Simulation summary

- α-tin monoxide in P4/nmm, No. 129: rVV10 unit-cell parameter a 3.890 Å, mass density 5.976 g/cc, mean nearest-neighbor separation 2.267 Å; vs experimental value: a = 3.802, c = 4.836 Å (tetragonal), density 6.446 g/cm³ (tetragonal, 273 K)